DFT results

ZnHgSSe (P3m1), (11-20) surface, 8.3 Å film / PBE+D3(BJ) (remark: doubtful: it includes the strain energy of another functional's geometry) / specific surface energy 0.37 J/m²
LaCuSbO (No. 129), (100) slab, 8.2 Å film / PW91 / specific surface energy 0.73 J/m²
Ga2AlN3 (No. 156), (11-20) slab, 7.9 Å film / DFT (PBEsol) / specific surface energy 2.10 J/m²
Ir4ZnAlB4 (C2/m), (110) surface, 11.3 Å film / DFT (PBEsol) / specific surface energy 2.69 J/m²
Al2PAs (Cm), (010) surface, 6.0 Å film / DFT (PBE) / specific surface energy 0.85 J/m²
ordered InSe0.5S0.5 (No. 31), (100) slab, 4.0 Å film / RPBE (remark: doubtful: it includes the strain energy of another functional's geometry) / specific surface energy -0.09 J/m²
MgHgSeTe (R3m), (11-20) surface, 8.9 Å film / DFT (PBE) (remark: doubtful: it includes the strain energy of another functional's geometry) / specific surface energy 0.24 J/m²
ordered W0.4Mo0.6 (No. 12), (100) slab, 12.8 Å film / DFT (PBEsol) / specific surface energy 3.39 J/m²